DFT results

Al8GaInP10 (#6)
functional: PET-OMat-S (machine-learned potential)
longitudinal speed of sound in a polycrystal: 7.114 km/s
transverse speed of sound in a polycrystal: 4.061 km/s
elastic Debye temperature: 484.1 K

Sn2CdZnO6 (#146)
functional: PBEsol
longitudinal speed of sound in a polycrystal: 5.468 km/s
transverse speed of sound in a polycrystal: 2.541 km/s
elastic Debye temperature: 370.0 K

Y2K2SO3 (#6)
functional: PBEsol
longitudinal speed of sound in a polycrystal: 5.414 km/s
transverse speed of sound in a polycrystal: 3.066 km/s
elastic Debye temperature: 384.9 K

cubic antiperovskite Ca3GeO (Pm-3m)
functional: PBE
remark: doubtful
longitudinal speed of sound in a polycrystal: 6.135 km/s
transverse speed of sound in a polycrystal: 3.879 km/s
elastic Debye temperature: 456.9 K

Sc2InYN4 (#25)
functional: LDA
longitudinal speed of sound in a polycrystal: 7.906 km/s
transverse speed of sound in a polycrystal: 4.658 km/s
elastic Debye temperature: 670.2 K

TiZrCd2O6 (#146)
functional: PBEsol
longitudinal speed of sound in a polycrystal: 5.727 km/s
transverse speed of sound in a polycrystal: 2.575 km/s
elastic Debye temperature: 373.0 K

ZrOS (P213)
functional: MACE-MPA-0 (machine-learned potential)
longitudinal speed of sound in a polycrystal: 6.518 km/s
transverse speed of sound in a polycrystal: 3.243 km/s
elastic Debye temperature: 433.1 K

Si6Sn5Ge (#157)
functional: SevenNet-l3i5 (machine-learned potential)
longitudinal speed of sound in a polycrystal: 4.459 km/s
transverse speed of sound in a polycrystal: 2.494 km/s
elastic Debye temperature: 274.6 K

Ge3As4 (#215)
functional: PET-OMAD-S (machine-learned potential)
longitudinal speed of sound in a polycrystal: 3.715 km/s
transverse speed of sound in a polycrystal: 2.040 km/s
elastic Debye temperature: 239.3 K

rock-salt yttrium antimonide
functional: PBE
longitudinal speed of sound in a polycrystal: 4.302 km/s
transverse speed of sound in a polycrystal: 2.482 km/s
elastic Debye temperature: 264.5 K

GaIn2Al2P3As2 (#6)
functional: MACE-MPA-0 (machine-learned potential)
longitudinal speed of sound in a polycrystal: 5.342 km/s
transverse speed of sound in a polycrystal: 2.819 km/s
elastic Debye temperature: 324.9 K

Ag3Co (#221)
functional: PBEsol
longitudinal speed of sound in a polycrystal: 4.134 km/s
transverse speed of sound in a polycrystal: 1.860 km/s
elastic Debye temperature: 251.9 K